Simulation summary

Hf1 In1 Ni1 Rh1 (F4̄3m, no. 216) / r2SCAN meta-GGA / ħω_p: 3.07 eV / rms band velocity at the Fermi level: 3.73 ×10⁵ m/s / product of resistivity and mean free path: 20.7 ×10⁻¹⁶ Ω m²
Cu1 Pd1 Ti1 (Pnma, no. 62) / r2SCAN meta-GGA / ħω_p: 3.41 eV / rms band velocity at the Fermi level: 3.80 ×10⁵ m/s / product of resistivity and mean free path: 17.6 ×10⁻¹⁶ Ω m² / smallest principal plasma frequency: 3.03 eV / highest plasma frequency ωp in any direction: 3.97 eV / resistivity scaling figure of merit ρλ for the best axis: 13.8 ×10⁻¹⁶ Ω m²
Pd6InSb (P4/mmm) / r2SCAN meta-GGA / ħω_p: 2.53 eV / rms band velocity at the Fermi level: 5.25 ×10⁵ m/s / product of resistivity and mean free path: 43.0 ×10⁻¹⁶ Ω m² / smallest principal plasma frequency: 2.45 eV / highest plasma frequency ωp in any direction: 2.57 eV / resistivity scaling figure of merit ρλ for the best axis: 41.9 ×10⁻¹⁶ Ω m²
A15 Nb₃Os / r2SCAN meta-GGA / ħω_p: 4.84 eV / rms band velocity at the Fermi level: 4.74 ×10⁵ m/s / product of resistivity and mean free path: 10.7 ×10⁻¹⁶ Ω m²
Se1 Te7 V3 W1 (R3m, no. 160) / r2SCAN+rVV10 / ħω_p: 0.69 eV / rms band velocity at the Fermi level: 2.17 ×10⁵ m/s / product of resistivity and mean free path: 248 ×10⁻¹⁶ Ω m² / smallest principal plasma frequency: 0.13 eV / highest plasma frequency ωp in any direction: 0.84 eV / resistivity scaling figure of merit ρλ for the best axis: 170 ×10⁻¹⁶ Ω m²
silver antimony selenide (AgSbSe₂) (I4₁/amd, no. 141) / r2SCAN meta-GGA / ħω_p: 1.96 eV / rms band velocity at the Fermi level: 5.63 ×10⁵ m/s / product of resistivity and mean free path: 79.0 ×10⁻¹⁶ Ω m² / smallest principal plasma frequency: 0.72 eV / highest plasma frequency ωp in any direction: 2.34 eV / resistivity scaling figure of merit ρλ for the best axis: 56.4 ×10⁻¹⁶ Ω m²
Al3 C3 Cr4 Ta2 (C2/c, no. 15) / r2SCAN meta-GGA / ħω_p: 1.77 eV / rms band velocity at the Fermi level: 2.32 ×10⁵ m/s / product of resistivity and mean free path: 39.7 ×10⁻¹⁶ Ω m² / smallest principal plasma frequency: 1.10 eV / highest plasma frequency ωp in any direction: 2.18 eV / resistivity scaling figure of merit ρλ for the best axis: 27.7 ×10⁻¹⁶ Ω m²
Sr2Ge2Bi (Cmmm) / r2SCAN+rVV10 / ħω_p: 3.53 eV / rms band velocity at the Fermi level: 5.82 ×10⁵ m/s / product of resistivity and mean free path: 26.4 ×10⁻¹⁶ Ω m² / smallest principal plasma frequency: 3.38 eV / highest plasma frequency ωp in any direction: 3.74 eV / resistivity scaling figure of merit ρλ for the best axis: 23.5 ×10⁻¹⁶ Ω m²
Ti2CuAs3 (P-4m2) / r2SCAN meta-GGA / ħω_p: 4.07 eV / rms band velocity at the Fermi level: 4.51 ×10⁵ m/s / product of resistivity and mean free path: 15.4 ×10⁻¹⁶ Ω m² / smallest principal plasma frequency: 2.47 eV / highest plasma frequency ωp in any direction: 4.67 eV / resistivity scaling figure of merit ρλ for the best axis: 12.9 ×10⁻¹⁶ Ω m²
Cu1 In3 Mg6 (P2₁/m, no. 11) / r2SCAN meta-GGA / ħω_p: 4.73 eV / rms band velocity at the Fermi level: 7.20 ×10⁵ m/s / product of resistivity and mean free path: 17.1 ×10⁻¹⁶ Ω m² / smallest principal plasma frequency: 4.35 eV / highest plasma frequency ωp in any direction: 5.14 eV / resistivity scaling figure of merit ρλ for the best axis: 14.7 ×10⁻¹⁶ Ω m²
Au1 Rh2 Zr1 (P4/mmm, no. 123) / r2SCAN meta-GGA / ħω_p: 4.26 eV / rms band velocity at the Fermi level: 3.97 ×10⁵ m/s / product of resistivity and mean free path: 12.2 ×10⁻¹⁶ Ω m² / smallest principal plasma frequency: 3.99 eV / highest plasma frequency ωp in any direction: 4.39 eV / resistivity scaling figure of merit ρλ for the best axis: 11.1 ×10⁻¹⁶ Ω m²
In1 La1 N1 Sr2 (P4/mmm, no. 123) / r2SCAN+rVV10 / ħω_p: 2.13 eV / rms band velocity at the Fermi level: 3.77 ×10⁵ m/s / product of resistivity and mean free path: 45.2 ×10⁻¹⁶ Ω m² / smallest principal plasma frequency: 2.01 eV / highest plasma frequency ωp in any direction: 2.36 eV / resistivity scaling figure of merit ρλ for the best axis: 38.2 ×10⁻¹⁶ Ω m²
Ca6In5Ga (Cmmm) / r2SCAN meta-GGA / ħω_p: 5.89 eV / rms band velocity at the Fermi level: 9.29 ×10⁵ m/s / product of resistivity and mean free path: 13.6 ×10⁻¹⁶ Ω m² / smallest principal plasma frequency: 5.58 eV / highest plasma frequency ωp in any direction: 6.05 eV / resistivity scaling figure of merit ρλ for the best axis: 12.9 ×10⁻¹⁶ Ω m²
Ca3Ag2Ge4 (C2/m) / r2SCAN meta-GGA / ħω_p: 3.25 eV / rms band velocity at the Fermi level: 4.89 ×10⁵ m/s / product of resistivity and mean free path: 24.1 ×10⁻¹⁶ Ω m² / smallest principal plasma frequency: 2.04 eV / highest plasma frequency ωp in any direction: 4.03 eV / resistivity scaling figure of merit ρλ for the best axis: 16.6 ×10⁻¹⁶ Ω m²
Ni1 Pd3 Sn6 (P2₁/c, no. 14) / r2SCAN meta-GGA / ħω_p: 3.78 eV / rms band velocity at the Fermi level: 5.56 ×10⁵ m/s / product of resistivity and mean free path: 20.4 ×10⁻¹⁶ Ω m² / smallest principal plasma frequency: 3.40 eV / highest plasma frequency ωp in any direction: 4.31 eV / resistivity scaling figure of merit ρλ for the best axis: 15.8 ×10⁻¹⁶ Ω m²
B1 In2 N1 Zr4 (P3̄m1, no. 164) / r2SCAN meta-GGA / ħω_p: 3.27 eV / rms band velocity at the Fermi level: 4.48 ×10⁵ m/s / product of resistivity and mean free path: 21.3 ×10⁻¹⁶ Ω m² / smallest principal plasma frequency: 1.92 eV / highest plasma frequency ωp in any direction: 3.77 eV / resistivity scaling figure of merit ρλ for the best axis: 16.5 ×10⁻¹⁶ Ω m²
Hf6 Ir1 Sn1 (R3̄, no. 148) / r2SCAN meta-GGA / ħω_p: 2.54 eV / rms band velocity at the Fermi level: 2.98 ×10⁵ m/s / product of resistivity and mean free path: 24.2 ×10⁻¹⁶ Ω m² / smallest principal plasma frequency: 2.25 eV / highest plasma frequency ωp in any direction: 2.67 eV / resistivity scaling figure of merit ρλ for the best axis: 22.1 ×10⁻¹⁶ Ω m²
Co1 Nb2 Ti2 (I4/mmm, no. 139) / r2SCAN meta-GGA / ħω_p: 4.28 eV / rms band velocity at the Fermi level: 3.56 ×10⁵ m/s / product of resistivity and mean free path: 10.4 ×10⁻¹⁶ Ω m² / smallest principal plasma frequency: 2.36 eV / highest plasma frequency ωp in any direction: 4.98 eV / resistivity scaling figure of merit ρλ for the best axis: 7.75 ×10⁻¹⁶ Ω m²
Sn3AsS6 (P21/m) / r2SCAN+rVV10 / ħω_p: 1.34 eV / rms band velocity at the Fermi level: 2.73 ×10⁵ m/s / product of resistivity and mean free path: 82.4 ×10⁻¹⁶ Ω m² / smallest principal plasma frequency: 0.31 eV / highest plasma frequency ωp in any direction: 2.26 eV / resistivity scaling figure of merit ρλ for the best axis: 29.6 ×10⁻¹⁶ Ω m²
Mg1 Zr4 (I4/m, no. 87) / r2SCAN meta-GGA / ħω_p: 2.92 eV / rms band velocity at the Fermi level: 2.78 ×10⁵ m/s / product of resistivity and mean free path: 17.4 ×10⁻¹⁶ Ω m² / smallest principal plasma frequency: 2.83 eV / highest plasma frequency ωp in any direction: 3.08 eV / resistivity scaling figure of merit ρλ for the best axis: 15.3 ×10⁻¹⁶ Ω m²
Nb1 Ni1 Se2 (P2₁/c, no. 14) / r2SCAN+rVV10 / ħω_p: 1.61 eV / rms band velocity at the Fermi level: 2.65 ×10⁵ m/s / product of resistivity and mean free path: 53.7 ×10⁻¹⁶ Ω m² / smallest principal plasma frequency: 0.96 eV / highest plasma frequency ωp in any direction: 2.31 eV / resistivity scaling figure of merit ρλ for the best axis: 27.8 ×10⁻¹⁶ Ω m²
Pd3 Zr1 (Pm3̄m, no. 221) / r2SCAN meta-GGA / ħω_p: 2.62 eV / rms band velocity at the Fermi level: 4.11 ×10⁵ m/s / product of resistivity and mean free path: 39.0 ×10⁻¹⁶ Ω m²
B2 Ga1 Rh5 Zn2 (P4/mbm, no. 127) / r2SCAN meta-GGA / ħω_p: 4.16 eV / rms band velocity at the Fermi level: 5.75 ×10⁵ m/s / product of resistivity and mean free path: 17.2 ×10⁻¹⁶ Ω m² / smallest principal plasma frequency: 3.17 eV / highest plasma frequency ωp in any direction: 5.64 eV / resistivity scaling figure of merit ρλ for the best axis: 9.29 ×10⁻¹⁶ Ω m²
Mo1 V1 (Cmmm, no. 65) / r2SCAN meta-GGA / ħω_p: 7.38 eV / rms band velocity at the Fermi level: 6.08 ×10⁵ m/s / product of resistivity and mean free path: 5.99 ×10⁻¹⁶ Ω m² / smallest principal plasma frequency: 6.91 eV / highest plasma frequency ωp in any direction: 7.85 eV / resistivity scaling figure of merit ρλ for the best axis: 5.41 ×10⁻¹⁶ Ω m²
SrLa2Rh9 (R-3m) / r2SCAN meta-GGA / ħω_p: 3.51 eV / rms band velocity at the Fermi level: 2.95 ×10⁵ m/s / product of resistivity and mean free path: 13.0 ×10⁻¹⁶ Ω m² / smallest principal plasma frequency: 2.83 eV / highest plasma frequency ωp in any direction: 3.80 eV / resistivity scaling figure of merit ρλ for the best axis: 11.7 ×10⁻¹⁶ Ω m²
In2 Sn1 Sr8 (C2/m, no. 12) / r2SCAN meta-GGA / ħω_p: 1.49 eV / rms band velocity at the Fermi level: 3.14 ×10⁵ m/s / product of resistivity and mean free path: 73.5 ×10⁻¹⁶ Ω m² / smallest principal plasma frequency: 1.29 eV / highest plasma frequency ωp in any direction: 1.67 eV / resistivity scaling figure of merit ρλ for the best axis: 62.9 ×10⁻¹⁶ Ω m²
Au1 Pd3 Zn8 (C2/m, no. 12) / r2SCAN meta-GGA / ħω_p: 7.01 eV / rms band velocity at the Fermi level: 9.59 ×10⁵ m/s / product of resistivity and mean free path: 11.0 ×10⁻¹⁶ Ω m² / smallest principal plasma frequency: 5.57 eV / highest plasma frequency ωp in any direction: 7.74 eV / resistivity scaling figure of merit ρλ for the best axis: 9.71 ×10⁻¹⁶ Ω m²
KCuScSe3 (P21/m) / r2SCAN+rVV10 / ħω_p: 1.95 eV / rms band velocity at the Fermi level: 2.78 ×10⁵ m/s / product of resistivity and mean free path: 40.8 ×10⁻¹⁶ Ω m² / smallest principal plasma frequency: 0.29 eV / highest plasma frequency ωp in any direction: 2.78 eV / resistivity scaling figure of merit ρλ for the best axis: 20.9 ×10⁻¹⁶ Ω m²
B2 C1 Nd1 Rh2 (I4/mmm, no. 139) / r2SCAN meta-GGA / ħω_p: 4.61 eV / rms band velocity at the Fermi level: 5.64 ×10⁵ m/s / product of resistivity and mean free path: 14.2 ×10⁻¹⁶ Ω m² / smallest principal plasma frequency: 4.26 eV / highest plasma frequency ωp in any direction: 4.77 eV / resistivity scaling figure of merit ρλ for the best axis: 13.3 ×10⁻¹⁶ Ω m²
Pd3In2Sb2 (P21/c) / r2SCAN meta-GGA / ħω_p: 2.80 eV / rms band velocity at the Fermi level: 4.60 ×10⁵ m/s / product of resistivity and mean free path: 31.1 ×10⁻¹⁶ Ω m² / smallest principal plasma frequency: 2.46 eV / highest plasma frequency ωp in any direction: 3.01 eV / resistivity scaling figure of merit ρλ for the best axis: 28.1 ×10⁻¹⁶ Ω m²
Cu6AlO8Cl (R-3m) / r2SCAN meta-GGA / ħω_p: 0.76 eV / rms band velocity at the Fermi level: 1.68 ×10⁵ m/s / product of resistivity and mean free path: 154 ×10⁻¹⁶ Ω m² / smallest principal plasma frequency: 0.63 eV / highest plasma frequency ωp in any direction: 0.82 eV / resistivity scaling figure of merit ρλ for the best axis: 137 ×10⁻¹⁶ Ω m²
In5 Pd13 (C2/m, no. 12) / r2SCAN meta-GGA / ħω_p: 4.04 eV / rms band velocity at the Fermi level: 6.39 ×10⁵ m/s / product of resistivity and mean free path: 20.4 ×10⁻¹⁶ Ω m² / smallest principal plasma frequency: 3.50 eV / highest plasma frequency ωp in any direction: 4.40 eV / resistivity scaling figure of merit ρλ for the best axis: 17.2 ×10⁻¹⁶ Ω m²